Within DFT-PBEsol, W7Mo (C2/m) (-2.4% biaxial strain in the (001) plane) is found to have a density of states within about 0.2 eV of the Fermi level of 0.496 states/eV per atom, an energy relative to the unstrained cell of 32.59 meV/atom and a mean in-plane stress, positive in tension of -14.28 GPa.
Nb2CSi (Pmmn) was studied in DFT-PBE, where its density of states within about 0.2 eV of the Fermi level equals 0.589 states/eV per atom.
Within DFT-PBE, HfNbCN (R3m) (-3% uniaxial strain along [1-100]) is found to have a density of states within about 0.2 eV of the Fermi level of 0.326 states/eV per atom, a mean Fermi velocity of 6.592 10⁵ m/s, an energy relative to the unstrained cell of 14.30 meV/atom and a uniaxial stress, positive in tension of -13.27 GPa.
Within DFT-PBEsol, TlInSSe (P4/mmm) is found to have a density of states within about 0.2 eV of the Fermi level of 0.479 states/eV per atom and a mean Fermi velocity of 7.510 10⁵ m/s.